With DFT-r2SCAN, we obtain for Fe2P-type Pt2Ge (space group P-62m) (NM calculation) a mean atomic volume of 15.5 Å³ per atom.

Calculations on Ba1 Mn2 O6 Sr1 (space group P31m) with DFT-r2SCAN yield a mean atomic volume of 13.2 Å³ per atom.

Calculations on Al1 As2 Li1 Rb2 (space group Ibam) with r2SCAN+rVV10 yield a mean atomic volume of 26.3 Å³ per atom.

With r2SCAN+U, we obtain for La7 Mo8 O24 (space group P1) a mean atomic volume of 13.5 Å³ per atom.